DFT results

intermetallic Ta5W4Mo (space group P4/mmm, #123) by PET-MAD-S 1.6 (machine-learned potential) => K0 185 GPa
GeN (space group Pnnm, #58) by DFT-HSE06 (remark: doubtful: the cell may not be fully relaxed) => K0 85 GPa
sodium aluminum telluride (NaAlTe2) (space group P-3m1, #164) by SevenNet-0+D3(BJ) (machine-learned potential) => K0 47 GPa
intermetallic Ti2Ni4InGa (space group P4/mmm, #123) by DFT-PBEsol => K0 167 GPa
alpha-cristobalite GeO2 (space group P4_12_12, #92) by DFT-PBEsol => K0 18 GPa [experimental value: GeO2 (rutile, P42/mnm): bulk modulus 265 GPa (single crystal, isothermal, K' assumed 4, diamond anvil cell XRD)]
scandium silver vanadium oxide (ScAgV2O7) (space group C2, #5) by PET-OMat-S (machine-learned potential) => K0 87 GPa
In3GaAs3Sb (space group Amm2), on the lattice of In3GaP3Sb by DFT-PBEsol => K0 78 GPa
cubic GaSb by DFT (LDA) => K0 56 GPa [experimental value: bulk modulus 57 GPa (zincblende)]
sodium silver iodide (NaAgI6) (space group P-1, #2) by DFT-HSE06 => K0 5 GPa
zinc selenide (Zn9Se8) (space group Fm-3m, #225) by SevenNet-l3i5 (machine-learned potential) => K0 23 GPa
intermetallic TaAgCu4 (space group F-43m, #216), cell parameters taken from TaRhCu4 by DFT-PBEsol => K0 230 GPa
NaTaO2 (space group P63/mmc) by SevenNet-0+D3(BJ) (machine-learned potential) => K0 174 GPa
AlAsSiS (space group P3m1, #156) by rev-vdW-DF2 => K0 34 GPa
intermetallic Ta8V (space group I4/mmm, #139) by PET-OMat-S (machine-learned potential) => K0 186 GPa
intermetallic Fe6GaIn (space group P4/mmm, #123), cell parameters taken from Fe6GaAl by DFT-r2SCAN => K0 216 GPa
intermetallic TiCo4Cu (space group F-43m, #216) by SevenNet-l3i5 (machine-learned potential) => K0 156 GPa
yttrium iridium germanide (Y4Ir7Ge6) (space group Im-3m, #229) by DFT-r2SCAN => K0 171 GPa
ZnSnAs2 (space group Amm2) by PET-OMAD-S (machine-learned potential) => K0 56 GPa
Ge2Sn3S6Se4 (space group P3m1, #156) by PET-OMat-S+D3(BJ) (machine-learned potential) => K0 40 GPa
BaSnSb2O8 (space group C2/m) by MACE-MPA-0 (machine-learned potential) => K0 34 GPa
ZrSi2 (space group P6222) by DFT-HSE06 => K0 143 GPa
SrCaPb2Se4 (space group Imma) by MACE-MPA-0 (machine-learned potential) => K0 43 GPa
intermetallic Hf4Zr2InBi2 (space group Amm2, #38) by MACE-MPA-0 (machine-learned potential) => K0 104 GPa
intermetallic Ti2Al3Co3 (space group R-3m, #166), cell parameters taken from Ti2Al3Pt3 by DFT-PBEsol => K0 67 GPa